First-principles data

[HSE] MgZnC2N4 in R-3m, 1 + 1 superlattice (remark: doubtful): hole mass (harmonic mean over directions) = 1.328 m_e
[SOGGA] Ca6SnGeO2 in Pmma, 2 + 2 superlattice: volume = 21.1 Å³/atom